Calculated properties

Within PET-OMAD-S (machine-learned potential), K3NaH4S4 in P1 is found to have a Voigt–Reuss–Hill shear modulus of 2.69 GPa, a polycrystalline Young's modulus (Hill) of 7.31 GPa, an ω$_{max}$(Γ) of the simulation cell of 2581 cm-1, a KHS–NaHS mixing energy (Pmc21 endmembers as reference) of 4.624 meV atom⁻¹, a Voigt-Reuss-Hill Poisson ratio ν$_{VRH}$ of 0.358 and a v$_L$ (polycrystal) of 2.991 km s⁻¹.
Pd$_3$Au$_4$Cu in C2/m was studied in PET-MAD-S 1.6 (machine-learned potential), where its Voigt–Reuss–Hill shear modulus equals 35.93 GPa, its polycrystalline Young's modulus (Hill) equals 99.11 GPa, its Voigt-Reuss-Hill Poisson ratio ν$_{VRH}$ equals 0.379, its v$_L$ (polycrystal) equals 3.483 km s⁻¹, its S-wave velocity of the polycrystalline material equals 1.536 km s⁻¹ and its Debye temperature from elastic constants equals 205.0 K.
Within MACE-MPA-0 (machine-learned potential), Ti$_3$Mn$_3$Cr$_2$ in R-3m is found to have a Voigt–Reuss–Hill shear modulus of 65.66 GPa, a polycrystalline Young's modulus (Hill) of 175.4 GPa, an ω$_{max}$(Γ) of the simulation cell of 277.7 cm-1, a Ti$_3$Cr$_5$–Ti$_3$Mn$_5$ mixing energy (Im-3m endmembers as reference) of -61.63 meV atom⁻¹, a Voigt-Reuss-Hill Poisson ratio ν$_{VRH}$ of 0.336 and a v$_L$ (polycrystal) of 6.346 km s⁻¹.
HfNb$_2$Si$_2$ in P4/mbm was studied in PET-OMat-S (machine-learned potential), where its Voigt–Reuss–Hill shear modulus equals 100.2 GPa, its polycrystalline Young's modulus (Hill) equals 251.8 GPa, its elastic constant C$_{11}$ equals 316.3 GPa, its elastic constant C$_{12}$ equals 97.26 GPa, its elastic constant C$_{13}$ equals 110.6 GPa and its elastic constant C$_{33}$ equals 285.0 GPa.
Within EAM (force field), Ta2Mo in P4/nmm is found to have a Voigt–Reuss–Hill shear modulus of 80.61 GPa, a polycrystalline Young's modulus (Hill) of 214.6 GPa, an elastic constant C$_{11}$ of 286.9 GPa, an elastic constant C$_{12}$ of 169.1 GPa, an elastic constant C$_{13}$ of 169.8 GPa and an elastic constant C$_{33}$ of 317.9 GPa.
Within PET-OMat-S (machine-learned potential), Ta11NbSe48I4 in P2 is found to have a Voigt–Reuss–Hill shear modulus of 5.58 GPa, a polycrystalline Young's modulus (Hill) of 14.73 GPa, an ω$_{max}$(Γ) of the simulation cell of 303.1 cm-1, a Voigt-Reuss-Hill Poisson ratio ν$_{VRH}$ of 0.321, a v$_L$ (polycrystal) of 1.929 km s⁻¹ and a S-wave velocity of the polycrystalline material of 0.991 km s⁻¹.
Within PET-OMAD-S (machine-learned potential), La$_2$WMoC$_3$ in Cm is found to have a Voigt–Reuss–Hill shear modulus of 59.98 GPa, a polycrystalline Young's modulus (Hill) of 155.4 GPa, a Voigt-Reuss-Hill Poisson ratio ν$_{VRH}$ of 0.296, a v$_L$ (polycrystal) of 4.880 km s⁻¹, a S-wave velocity of the polycrystalline material of 2.628 km s⁻¹ and a Debye temperature from elastic constants of 345.1 K.
Sr2CaP4 in Fdd2 was studied in MACE-MPA-0 (machine-learned potential), where its Voigt–Reuss–Hill shear modulus equals 23.24 GPa, its polycrystalline Young's modulus (Hill) equals 60.34 GPa, its Voigt-Reuss-Hill Poisson ratio ν$_{VRH}$ equals 0.298, its v$_L$ (polycrystal) equals 5.019 km s⁻¹, its S-wave velocity of the polycrystalline material equals 2.690 km s⁻¹ and its Debye temperature from elastic constants equals 305.6 K.